| formula | symmetry | theory | result |
|---|---|---|---|
| KNa₃Al₄S₆ | C2/m, No. 12 | r²SCAN+rVV10 | density 2.23 g/cm3; E_hull (compound itself excluded from the hull) 27 meV atom⁻¹; atomization energy per atom 3.99 eV per atom |
| Pd₈TlTe₂ | C2/m, No. 12 | r²SCAN | density 11.42 g/cm3; E_hull (compound itself excluded from the hull) 10 meV atom⁻¹; atomization energy per atom 3.86 eV per atom; Fermi-level density of states 0.40 per eV per atom |
| Sc₅HfC₄ | C2/m, No. 12 | r²SCAN | density 4.82 g/cm3; E_hull (compound itself excluded from the hull) 20 meV atom⁻¹; atomization energy per atom 6.38 eV per atom; Fermi-level density of states 0.19 per eV per atom |
| Sr24Ti7O36(CO4) | I-4m2 | r²SCANh | density 4.81 g/cm3; E_hull (compound itself excluded from the hull) 79 meV atom⁻¹ |
| La2SbTe3 | P-4m2 | r²SCAN+rVV10 | density 6.89 g/cm3; E_hull (compound itself excluded from the hull) -4 meV atom⁻¹; atomization energy per atom 4.70 eV per atom; Fermi-level density of states 0.14 per eV per atom |
| AgMgGaTe₃ | Cm, No. 8 | r²SCAN+rVV10 | density 5.17 g/cm3; E_hull (compound itself excluded from the hull) 31 meV atom⁻¹; atomization energy per atom 3.10 eV per atom |
| Ag₂HgSiS₄ | Pmn2₁, No. 31 | r²SCAN+rVV10 | density 5.40 g/cm3; E_hull (compound itself excluded from the hull) -6 meV atom⁻¹; atomization energy per atom 3.44 eV per atom |
| Gd4Mo4O11 | Pbam | r²SCAN | density 8.02 g/cm3; E_hull (compound itself excluded from the hull) -43 meV atom⁻¹; atomization energy per atom 6.57 eV per atom |